| Compound | Case | Method | net spin population on the first reactant fragment |
|---|---|---|---|
| transition state of the gas-phase abstraction ScCp2Cl + SiH3 → ScCp2 + SiH3Cl | S = 1/2 pathway | ωB97X-D3(BJ) | 0.61 |